Calculated properties

BaAgF6 (space group P-1) was studied in r2SCAN + SOC, where its magneto-crystalline anisotropy energy density K_MCA equals 0.24 MJ/m³ and its anisotropy energy E_ani equals 0.18 meV per magnetic atom.

Within HSE, HgIrO8P2 (space group C2/m, #12) is found to have a magnitude of the largest Ir magnetic moment within atomic spheres of 0.52 Bohr magnetons.

LaRh5Sb2 (space group Immm, #71) was studied in r²SCAN, where its absolute value of eQV_zz/h at the antimony nucleus equals 159 MHz and its highest-frequency Sb NQR line equals 47.1 MHz.

Within r²SCAN, Cu5NbPt6 (space group Cmmm, #65) is found to have an occupation n_4d per Nb atom of 4.1, an occupied Nb 4d band center relative to the Fermi level of -4.00 eV, an occupation n_5d per Pt atom of 9.0, an occupied Pt 5d band center relative to the Fermi level of -3.57 eV, an occupation n_3d per Cu atom of 9.7 and an occupied Cu 3d band center relative to the Fermi level of -2.59 eV.

In3RhSn2Y3 (space group P-62m, #189) was studied in r²SCAN, where its reflectivity (450 nm) equals 47 %, its reflectivity (550 nm) equals 52 %, its reflectivity (633 nm) equals 50 % and its reflectivity (650 nm) equals 51 %.

Ca2PdRh (space group P4/mmm, #123) was studied in r²SCAN, where its mean Bader charge on calcium atoms equals 1.29 e, its mean Bader charge on rhodium atoms equals -1.38 e and its mean Bader charge on palladium atoms equals -1.20 e.

Within r²SCAN, MgPd4Au (space group Cmmm) is found to have a density of states at the Fermi energy of 0.58 per eV per atom.

Within r²SCAN, BaMg7Al5 (space group Imm2) is found to have a PDOS(EF) of barium 5d orbitals per eV per atom of Ba of 0.53 and a PDOS(EF) of aluminum 3p orbitals per eV per atom of Al of 0.39.

Cd2Cl5Cs (space group Cmcm, #63) was studied in r2SCAN+rVV10, where its mean Bader atomic volume of cesium equals 34.4 Å3, its mean Bader atomic volume of cadmium equals 16.4 Å3 and its mean Bader atomic volume of chlorine equals 30.1 Å3.

Within r²SCAN, Ga3Ir4Mn (space group Pmmm, #47) is found to have an occupation n_3d per Mn atom of 5.5, an occupied Mn 3d band center relative to the Fermi level of -2.95 eV, an occupation n_5d per Ir atom of 8.1, an occupied Ir 5d band center relative to the Fermi level of -3.41 eV, an occupation n_4s per Ga atom of 1.0 and an occupied Ga 4s band center relative to the Fermi level of -8.52 eV.

Within r²SCAN, MnSnS2 (space group R-3m) is found to have a mean Bader atomic volume of manganese of 9.5 Å3, a mean Bader atomic volume of tin of 28.9 Å3 and a mean Bader atomic volume of sulfur of 23.4 Å3.

InOSrY2 (space group P4/mmm, #123) was studied in r²SCAN, where its ε1 at 633 nm equals -4.0 and its imaginary part of the dielectric function at 633 nm equals 21.